r²SCAN+rVV10 predicts that the reaction Al(acac)* + F* + Sn(acac)2(g) → Al(acac)2* + SnF(acac)(g) at a top Al atom (originally bonded to 3 O and 3 F) on α-Al2O3(0001) slab with a fluorinated surface holding 15.3 F per nm² (surface unit cell of 1.37 nm²) (remark: not checked against measurements; a state may be metastable) has a reaction energy of the ligand's uptake of -0.17 eV.
ωB97M-V//r²SCAN+rVV10 gives the reaction Zr(acac)* + F* + Sn(acac)2(g) → Zr(acac)2* + SnF(acac)(g) at a top Zr atom (originally bonded to 6 F) on β-ZrF4(-111) slab (surface unit cell of 1.80 nm²) (remark: not checked against measurements) a reaction energy of the ligand's uptake of -0.16 eV.